crystal	case	theory	remark	result
Pb-doped rutile TiO₂ with 2 Pb replacing Ti and 2 O vacancies per 8 formula units	minimum-energy arrangement among those tried, cell and ions relaxed to zero stress, Cm, a ≤ b along the undistorted rutile axes, single-domain state, fixed cell, 0 K	DFT-PBEsol	the same calculation in r2SCAN+rVV10 missed its lab check; the rutile cell is probably only metastable; the rutile cell is partly reconstructed; the cell is polar, so this may be a frozen ferroelectric's response; undoped rutile TiO2 comes out much too soft	orientationally averaged static dielectric constant 56.0; static dielectric constant along a 63.4; static dielectric constant along b 63.4; static dielectric tensor component εcc 41.4
perovskite-phase BaTiO₃ with Ga occupying 1 of the Ti sites and F occupying 1 of the O sites in 8 formula units	lowest-energy config. found, zero-stress cell, s.g. Cm, pc axes a ≤ b ≤ c, monodomain, const. strain, 0 K	DFT-PBEsol	the same calculation in r2SCAN+rVV10 missed its lab check; functionals disagree over twofold along one direction; the cell is polar, so this may be a frozen ferroelectric's response	orientationally averaged static dielectric constant 98.3; static dielectric constant along a 132; static dielectric constant along b 132; static dielectric tensor component εcc 30.2
tetragonal (P42/nmc) HfO2 with Y on 6.25% of the cation sites and compensating vacancies on 1.56% of the O sites	clamped to the polar phase's (111) plane at +2% biaxial strain, in its own lowest orientation, one quasi-random Hf30Y2O63 cell	DFT-r2SCAN	the same calculation in r2SCAN+rVV10 missed its lab check; the tetragonal cell is distorted, and is tetragonal only on average	average clamped static dielectric constant 28.4; out-of-plane static permittivity at fixed strain, fourfold axis about 55° from the film normal 25.2; minimum principal static dielectric constant (clamped, constant strain) 19.5; ε2^S (static, ε1^S ≤ ε2^S ≤ ε3^S, principal values) 29.6; highest principal component of the static clamped-strain permittivity 36.2
polar orthorhombic (Pca21) ZrO2 with Y on 3.12% of the cation sites, Ga on 3.12% of the cation sites and compensating vacancies on 1.56% of the O sites	stress-free, one quasi-random Zr30YGaO63 cell	r²SCAN+rVV10	-	average clamped static dielectric constant 26.3; ε11^S (static, a = long axis) 21.5; static dielectric constant along b at fixed strain 26.8; static dielectric tensor component ε33 at fixed strain, with 3 along the polar axis c 30.4